First-principles data

## hydroxylated wurtzite ZnO(0001), with 5.6 bridging OH per nm², surface Zn atom (bonded to 4 O; 1.3 Å below the adsorbate-free surface's top heavy atom; one of 3 alike) beside intact adsorbed SiH2I2, coverage 0.92 per nm²
r²SCAN on r²SCAN+rVV10 geometries results
remark: the slab has an unscreened polarization field; at best metastable, as a reacted form is lower; a bond of the surface opens
Bader charge on Zn in the ground state: 1.29 e
final-state Bader charge of Zn, including the core-hole charge: 1.85 e
range of initial-state Zn 2p3/2 core-level shifts among like atoms (max − min): 0.14 eV